Calculated properties

According to PBEsol on HSE06 geometries, the vacancy-Si pair (V_{Ga}–Si_{Ga}) in zinc-blende gallium monoarsenide (charge -1, spin 1/2, about C1 symmetry, nucleus: As with 4 Ga at 2.45 to 2.47 Å, 4.09 Å from the atom with the most spin) has a ⁷⁵As nuclear quadrupole coupling constant of 9.18 MHz and a local spin population from Voronoi analysis of 0.031 electrons.